Simulation summary

compound	case	method	remark	quadrupole coupling C_Q of ¹¹⁵In [MHz]	field-gradient asymmetry η
InGaZnO₄ (amorphous, low density, 5.53 g/cm³)	In atom (bonded to 4 O and 1 H; to 5 O without the defect; 2.18 Å from the defect) at an O vacancy holding one H (charge -1; as H on metal; the missing O was bonded to 3 In and 1 Zn; nearest metals In at 1.7 Å, Zn at 2.0 Å, In at 2.5 Å, In at 2.7 Å and In at 2.8 Å)	r²SCAN	such values missed their lab check, which had only other elements; a learned potential made the glass; it may ionize in a larger cell; metals trap two of the electrons, and in HSE06 such forms are almost never as stable as charge +1	-264	0.80